Formula; System; Functional; Shortest adsorbate–surface Ti–Ni distance [angstrom]
Ti(OMe)4 adsorbed on bare NiAl(110); molecularly adsorbed at 1.08 per nm²; vdW-DF2; 2.36
Ti(NMe2)4 adsorbed on bare Ni(111); molecularly adsorbed at 1.20 per nm²; rev-vdW-DF2; 2.65